Computed values

When NiAl (CsCl structure) Σ3 (112)[11̄0] STGB containing Mn substituted for Ni (4.98 solute atoms per nm²) is calculated with PBEsol + Landauer transport (remark: the same calculation in r2SCAN missed its lab check on pure metals' clean boundaries; what a magnetic solute adds depends strongly on the functional; may not be converged), the specific resistance added to the clean boundary's is 0.401 fΩ m², the specific resistance is 0.682 fΩ m², the mean electron reflection probability is 41.7 % and the Landauer conductance per area is 0.6118 ×10¹⁵ S/m².